Q: What does r2SCAN give for Pd3Hf in R-3m, no. 166?
A: The lattice constant a is 5.617 Å, the lattice constant c is 20.80 Å, the density is 13.09 g/cm³, the mean distance to the nearest neighbour is 2.787 Å and the shortest distance between two atoms is 2.769 Å.